First-principles data

Task: estimate the GGA-PBEsol result for Pt_Al in α-Al2O3 (defect charge -3, Pt relaxes away from the ideal site).
Answer: shortest Pt–O distance among the neighbors of Pt and of its initial site 1.95 Å, radial force constant for the shortest Pt–O contact (counting O atoms neighbouring Pt or its unrelaxed site) 21.3 eV/Å², 2nd shortest Pt–O distance, counting neighbors of Pt and of its unrelaxed position 1.98 Å, Pt–O stretching force constant for the 2nd nearest O atom among the neighbors of Pt and of its initial site 19.1 eV/Å², Pt–O distance for the 3rd nearest O atom among the neighbors of Pt and of its initial site 2.34 Å and longitudinal spring constant between platinum and its 3rd nearest oxygen atom among the neighbors of its relaxed and initial positions 4.0 eV/Å²

Task: estimate the GGA-PBEsol result for Pt_Ga in ZnInGaO4 (R3m) (ordered structure, charge state -1, off-center Pt) (remark: its small supercell probably lowers the symmetry).
Answer: Pt–O distance (5th nearest O among the neighbors of Pt and of its original site) 2.58 Å and radial force constant for the 5th shortest Pt–O contact (counting O atoms neighbouring Pt or its unrelaxed site) 1.1 eV/Å²